Computed values

formula, case, method, remark, result
Ta(CH3)3Cl2* → Ta(CH2)(CH3)2Cl2* + H* over Si-terminated TaSi2(10-12) in the presence of 3.9 N(CH3)2 per nm², 1.53 nm² of surface per periodic cell, harmonic transition-state theory on rev-vdW-DF2, "this method missed its lab check on clean surfaces' barriers; the surface itself rearranges; the layer rearranges into a higher form than its reference, and a lower one may exist; getting through the layer probably has a higher barrier; may be too fast, as any rise to the separated fragments isn't counted", "log10 of the rate constant of the forward reaction in s⁻¹ at 200 °C -9.0; log10 of the rate constant of the forward reaction in s⁻¹ at 300 °C -6.0; log10 of the rate constant of the forward reaction in s⁻¹ at 400 °C -3.9; log10 of the reactive uptake coefficient at 300 °C, excluding site blocking by the layer -19.5"
bare Mo(110), "surface Mo atom (bonded to 10 Mo, and to Si of the adsorbate; level with the adsorbate-free surface's top heavy atom; one of 2 alike) beside intact adsorbed SiF2, coverage 0.89 per nm²", r²SCAN on r²SCAN+rVV10 geometries, -, "ground-state Bader charge of Mo -0.03 e; Bader atomic charge q(Mo) in the core-hole final state, hole charge counted -0.51 e; initial-state Mo 3d5/2 CLS range over like atoms (max − min) 0.11 eV"